DFT results

Calculations on Ag2Au2SnPbO4 in C2 (-0.5% biaxial strain in the (001) plane) with DD-r2SCANH yield a calculated E$_{g}$ of 1.69 eV.